Calculated properties

compound  symmetry  system  functional  remark  result
V2AlC (vanadium aluminium carbide)  P6_3/mmc, no. 194  vacancy-mediated silver diffusion, replacing aluminum, with an aluminum-site vacancy as its partner  optB86b-vdW on r²SCAN geometries  the same calculation in r2SCAN missed its lab check; diffusion in real samples may be far faster  activation energy for diffusion including the vacancy formation energy relative to bulk aluminum 3.67 eV
MoP (molybdenum monophosphide)  P-6m2, no. 187  vacancy-mediated zinc diffusion, substitutional on the P site, paired with a P vacancy, chemical potentials limited by the elemental phases or spontaneous vacancy formation, competing compounds neglected  RPBE on r²SCAN geometries  the same calculation in r2SCAN missed its lab check; diffusion in real samples may be far faster  activation energy of diffusion with equilibrium vacancies, Mo-rich 3.37 eV; activation energy of diffusion with equilibrium vacancies, P-rich 4.62 eV
RuSi (ruthenium monosilicide)  Pm-3m, no. 221  vacancy-mediated copper diffusion, substitutional on the Si site, paired with a Si vacancy, chemical potentials limited by the elemental phases or spontaneous vacancy formation, competing compounds neglected  r2SCAN  this method missed its lab check; may not be converged with the cell's size; diffusion in real samples may be far faster  activation energy of diffusion with equilibrium vacancies, Ru-rich 2.57 eV; activation energy of diffusion with equilibrium vacancies, Si-rich 2.84 eV
Ni2Al3  P-3m1  Sb migration by the vacancy mechanism, on Al's site, paired with a vacancy of Al, rich limits set by the pure elements or spontaneous vacancies, ignoring other compounds  PBEsol on r²SCAN geometries  the same calculation in r2SCAN missed its lab check; an upper bound; diffusion in real samples may be far faster  activation energy of diffusion with equilibrium vacancies, Ni-rich 2.58 eV; activation energy of diffusion with equilibrium vacancies, Al-rich 3.62 eV